Simulation summary

When the (100) surface of Mg4CdS5 [I-4m2] (4.0 Å film) is calculated with PW91, the VBM depth below vacuum is 6.17 eV.